{"formula": "noncentrosymmetric orthorhombic Pca2₁ polymorph of Hf₀.₅Zr₀.₅O₂", "case": "(001)-oriented film at +1% epitaxial strain, biaxial, one Hf₁₆Zr₁₆O₆₄ special quasirandom structure, uniform switching through the Pbcm phase, oxygen ions passing through the cation planes", "xc": "LDA", "remark": "the same calculation in r2SCAN+rVV10 missed its lab check; real films switch at far lower fields", "homogeneous-switching coercive field from the path's steepest slope, forward [MV/cm]": 15.7, "backward intrinsic coercive field (maximum-slope estimate from the switching path) [MV/cm]": 15.7}